Calculated properties

We ran r²SCAN on Sb replacing Se in tetragonal Ag2Ba2NiO2Se2 [#139] (1 out of 8) and found that its lattice parameter along the a axis is 4.193 angstrom, its c-axis lattice parameter is 20.59 angstrom, its avg. dopant–NN distance (4 neighbors) is 2.769 angstrom and its relative variation of the volume per atom is 1.447 %. When monoclinic KNaO2Tl2 [#8] is calculated with GGA-PBEsol, the conduction-band effective mass is 0.38 m0. We ran HISS on the monoclinic Hf4NO(001) surface [#14] (14.0 Å slab) (remark: doubtful: it includes the strain energy of another functional's geometry) and found that its surface energy γ is 2.81 J/m2. When the orthorhombic silver copper sulfide(100) surface [#62] (11.9 Å slab) is calculated with GGA-PBEsol, the VBM depth below vacuum is 3.54 eV.